DFT results

NaO2Ti in R3m, neutral missing Na atom (VNa), cell size N_atoms = 28 by r2SCAN → electronic density of states near the Fermi level (within about 0.4 eV) 0.444 states/eV per atom
BrCrMgP in Pmm2 by PBEsol → net magnetization 1.00 μB/atom